Calculated properties

Formula, Case, Functional, Result
"initially bare diamond(100), with symmetric dimers (2×1), then modified (added F: 4.0 per nm²)", "recoil ejection of F from the surface, kick along the outward normal to the F atom, which has 1 F-C bond to the surface and is outermost, 1.01 nm² cell at 0 K, one trajectory after a recoil of 5.59 eV", r²SCAN molecular dynamics, E⊥(F) at t = 7.6 fs 3.80 eV; E⊥(F) at t = 17.61 fs 1.85 eV; E⊥(F) at t = 31.84 fs 0.93 eV; E⊥(F) at t = 50.04 fs 0.62 eV
"fluorinated monoclinic HfO2(001), with 7.6 bridging F per nm², then modified (O replaced by 2 F: 5.7 per nm²)", "recoil ejection of F from the surface, kick along the outward normal to the F atom, which has 3 F-Hf bonds to the surface and lies 2.37 Å below the highest atom, 1.06 nm² cell at 0 K, one trajectory after a recoil of 16.62 eV", r²SCAN molecular dynamics, E⊥(F) at t = 44.93 fs 2.17 eV; E⊥(F) at t = 55.16 fs 1.78 eV; E⊥(F) at t = 67.64 fs 1.56 eV